Computed values

CsMoO2(PO4) (Fddd, #70) was studied in r2SCAN shifted to the HSE06 gap, where its zero-frequency electronic refractive index equals 1.84, its electronic dielectric constant equals 3.40, its refractive index n (λ = 589 nm) equals 1.89, its optical birefringence (λ → ∞) equals 0.078, its birefringence at a wavelength of 589 nm equals 0.088 and its Abbe value equals 27.
Within r2SCAN+rVV10 shifted to the HSE06 gap, K3Pb2NpS6 (C2/m, #12) is found to have a zero-frequency electronic refractive index of 2.53, an electronic dielectric constant of 6.40, a refractive index n (λ = 589 nm) of 2.73, an optical birefringence (λ → ∞) of 0.355, a birefringence at a wavelength of 589 nm of 0.479 and a direct absorption onset at α = 1 μm⁻¹ of 1.47 eV.
TlPbI2Cl (Cmcm, #63) was studied in r2SCAN+rVV10 shifted to the HSE06 gap, where its zero-frequency electronic refractive index equals 2.38, its electronic dielectric constant equals 5.67, its refractive index n (λ = 589 nm) equals 2.55, its optical birefringence (λ → ∞) equals 0.188, its birefringence at a wavelength of 589 nm equals 0.258 and its Abbe value equals 10.
Within r2SCAN shifted to the HSE06 gap, NaZn(CO3)(OH) (Pc) is found to have a zero-frequency electronic refractive index of 1.60, an electronic dielectric constant of 2.55, a refractive index n (λ = 589 nm) of 1.61, an optical birefringence (λ → ∞) of 0.109, a birefringence at a wavelength of 589 nm of 0.114 and an Abbe value of 62.
Ra2In2O5 (Ima2, #46) was studied in r2SCAN shifted to the HSE06 gap, where its zero-frequency electronic refractive index equals 2.04, its electronic dielectric constant equals 4.14, its refractive index n (λ = 589 nm) equals 2.15, its optical birefringence (λ → ∞) equals 0.094, its birefringence at a wavelength of 589 nm equals 0.107 and its direct absorption onset at α = 1 μm⁻¹ equals 2.46 eV.
SrInI3 (Cmcm) was studied in r2SCAN+rVV10 shifted to the HSE06 gap, where its zero-frequency electronic refractive index equals 2.14, its electronic dielectric constant equals 4.58, its refractive index n (λ = 589 nm) equals 2.25, its optical birefringence (λ → ∞) equals 0.060, its birefringence at a wavelength of 589 nm equals 0.069 and its Abbe value equals 14.
Within r2SCAN shifted to the HSE06 gap, K6Ti2O7 (P21/c, #14) is found to have a zero-frequency electronic refractive index of 1.67, an electronic dielectric constant of 2.80, a refractive index n (λ = 589 nm) of 1.70, an optical birefringence (λ → ∞) of 0.038, a birefringence at a wavelength of 589 nm of 0.040 and an Abbe value of 35.
Within r2SCAN shifted to the HSE06 gap, Mg6SnO8 (Fm-3m, #225) is found to have a zero-frequency electronic refractive index of 1.73, an electronic dielectric constant of 2.98, a refractive index n (λ = 589 nm) of 1.74, an Abbe value of 56, a direct absorption onset at α = 1 μm⁻¹ of 5.84 eV and a calculated energy difference ΔE (absorption onset minus band gap) of 0.27 eV.
Within r2SCAN+U shifted to the HSE06 gap, NiCr3(SO4)6 (R3, #146) is found to have a zero-frequency electronic refractive index of 2.34, an electronic dielectric constant of 5.48, a refractive index n (λ = 589 nm) of 1.38, an optical birefringence (λ → ∞) of 0.366, a birefringence at a wavelength of 589 nm of 0.250 and a direct absorption onset at α = 1 μm⁻¹ of 1.07 eV.
Within r2SCAN shifted to the HSE06 gap + SOC, PtSnTe (P213, #198) is found to have a zero-frequency electronic refractive index of 5.18, an electronic dielectric constant of 26.9, a refractive index n (λ = 589 nm) of 5.33, a direct absorption onset at α = 1 μm⁻¹ of 0.50 eV, a calculated energy difference ΔE (absorption onset minus band gap) of 0.23 eV and a direct absorption onset at α = 10 μm⁻¹ of 1.10 eV.
Within r2SCAN+rVV10 shifted to the HSE06 gap, Ca2P2Se6 (R-3, #148) is found to have a zero-frequency electronic refractive index of 2.42, an electronic dielectric constant of 5.83, a refractive index n (λ = 589 nm) of 2.56, an optical birefringence (λ → ∞) of 0.250, a birefringence at a wavelength of 589 nm of 0.291 and an Abbe value of 12.
TeSO5 (P-1, #2) was studied in r2SCAN+rVV10 shifted to the HSE06 gap, where its zero-frequency electronic refractive index equals 1.89, its electronic dielectric constant equals 3.56, its refractive index n (λ = 589 nm) equals 1.93, its optical birefringence (λ → ∞) equals 0.116, its birefringence at a wavelength of 589 nm equals 0.125 and its Abbe value equals 33.
nickelaustinite CaNi(AsO4)(OH) was studied in r2SCAN+U shifted to the HSE06 gap, where its zero-frequency electronic refractive index equals 1.80, its electronic dielectric constant equals 3.23, its refractive index n (λ = 589 nm) equals 1.82, its optical birefringence (λ → ∞) equals 0.027, its birefringence at a wavelength of 589 nm equals 0.029 and its Abbe value equals 47. In experiments on it, the refractive index is 1.77 (nickelaustinite, at 589 nm, least principal value, natural, contains some Cu, Zn, Fe, Mg, Co).
Within r2SCAN+rVV10 shifted to the HSE06 gap, C11H14O3S2 (P21, #4) is found to have a zero-frequency electronic refractive index of 1.74, an electronic dielectric constant of 3.04, a refractive index n (λ = 589 nm) of 1.79, an optical birefringence (λ → ∞) of 0.233, a birefringence at a wavelength of 589 nm of 0.265 and an Abbe value of 25.
Within r2SCAN shifted to the HSE06 gap, K3PaU2O9 (P-3m1) is found to have a zero-frequency electronic refractive index of 1.93, an electronic dielectric constant of 3.72, a refractive index n (λ = 589 nm) of 1.96, an optical birefringence (λ → ∞) of 0.000, a birefringence at a wavelength of 589 nm of 0.000 and an Abbe value of 38.
Within r2SCAN+rVV10 shifted to the HSE06 gap, Cs2ThTe3 (C2/m, #12) is found to have a zero-frequency electronic refractive index of 2.36, an electronic dielectric constant of 5.55, a refractive index n (λ = 589 nm) of 2.61, an optical birefringence (λ → ∞) of 0.073, a birefringence at a wavelength of 589 nm of 0.133 and an Abbe value of 5.7.